Simulation summary

Crystal	Case	Method	Length of the new V-N bond in the product [Å]
β-Si3N4(0001) with 6.0 NH2 and 6.0 NH per nm²	reaction N-H* + VOCl3 → N-VOCl2* + HCl (first ligand exchange), 1.50 nm² cell	r2SCAN+rVV10	1.77